First-principles data

DFT-r2SCAN run on Sr2Pd4Ge3Bi (P-4m2) finished: elastic stiffness constant C11 = 121 GPa, elastic stiffness constant C12 = 53.7 GPa, elastic stiffness constant C13 = 82.8 GPa, elastic stiffness constant C33 = 116 GPa, elastic stiffness constant C44 = 25.2 GPa, elastic stiffness constant C66 = 23.9 GPa